- HfZr3N2 (Amm2): rev-vdW-DF2 density of states within about 0.2 eV of the Fermi level 0.490 states/eV per atom
- Ca2Pt2Ge (Fdd2): r2SCAN+SOC density of states within about 0.2 eV of the Fermi level 0.358 states/eV per atom
- CsCl-type GdAl(110), 5.1 Å slab: GGA-PBEsol density of states within about 0.2 eV of the Fermi level 1.314 states/eV per atom, spin polarisation near the Fermi level -40.19 %, largest spin moment on one atom 6.864 μB
- Hf4ZrCu(110) (P4/mmm), 8.8 Å slab: r²SCAN density of states within about 0.2 eV of the Fermi level 1.135 states/eV per atom
- RhNi2Zn3(101) (P4/mmm), 5.5 Å slab: GGA-PBEsol density of states within about 0.2 eV of the Fermi level 0.752 states/eV per atom
- Heusler ScPd2Pb(110), 4.7 Å slab: r2SCAN+rVV10 density of states within about 0.2 eV of the Fermi level 0.573 states/eV per atom
- BaPtGa3, (100) film, about 11 Å thick: GGA-PBEsol density of states within about 0.2 eV of the Fermi level 0.622 states/eV per atom
- LuAuSi (P-6m2), (11-20) surface, 4.3 Å film: GGA-PBEsol (remark: doubtful) density of states within about 0.2 eV of the Fermi level 0.824 states/eV per atom
- Zr2Ge (P4/nmm): LDA density of states within about 0.2 eV of the Fermi level 0.660 states/eV per atom
- Ti3TaGa2C2(11-20) (P3m1), 7.6 Å slab: GGA-PBEsol density of states within about 0.2 eV of the Fermi level 0.669 states/eV per atom
- LuCu2Si2(100) (I4/mmm), 3.9 Å slab: r2SCAN+SOC density of states within about 0.2 eV of the Fermi level 0.266 states/eV per atom
- BaCu2GaS4 (I-42m): HSE12 density of states within about 0.2 eV of the Fermi level 0.365 states/eV per atom
- Ti4Nb2Mo, (001) thin film, ~12 Å thick ({11-20} of the parent hexagonal lattice), outermost Nb replaced by Cr: HSE density of states within about 0.2 eV of the Fermi level 0.898 states/eV per atom
- ZrPt6Zn5(010) (Cmmm), 12.0 Å slab: r2SCAN+SOC density of states within about 0.2 eV of the Fermi level 0.496 states/eV per atom
- Co2Pt2NiAl, (110) film, about 8 Å thick: LDA density of states within about 0.2 eV of the Fermi level 1.229 states/eV per atom, spin polarisation near the Fermi level -43.90 %, largest spin moment on one atom 1.928 μB
- Ag8Ge (I4/mmm): r2SCAN+SOC density of states within about 0.2 eV of the Fermi level 0.242 states/eV per atom